DFT results

Rb2LiIrH6 (P-3m1) / DFT (r2SCAN) / mean electron mass 1.20 m_e
ordered K1.5Li0.5PdO3 (C2/m) / DFT (r2SCAN) / mean electron mass 2.70 m_e
ErPSe4 (P-1) / r2SCAN+rVV10 / mean electron mass 0.73 m_e
Ca2CuO2Cl (R-3m) / DFT (r2SCAN) / mean electron mass 1.30 m_e
InAl3Sb4 (P-43m) / r2SCAN+rVV10 / mean electron mass 0.30 m_e
NaEr(PO4)F (C2/m) / DFT (r2SCAN) / mean electron mass 0.51 m_e
C7H12Ag3N3O6S (P-1) / r2SCAN+rVV10 / mean electron mass 6.00 m_e
Y2TeO6 (P321) / DFT (r2SCAN) / mean electron mass 0.87 m_e